Sc<sub>2</sub>LiGa<sub>2</sub> (P4/mbm) / PBEsol / formation energy -0.47 eV per atom